Simulation summary

* 19H-SiC, +4.5% uniaxial deformation along [0001]: HSE06@PBE calculated energy gap 2.71 eV [measured: unstrained SiC (6H, P63mc): band gap = 2.86 eV (298 K, indirect)]
* ZrTiNi₂ [Pm]: AM05 calculated energy gap 0.00 eV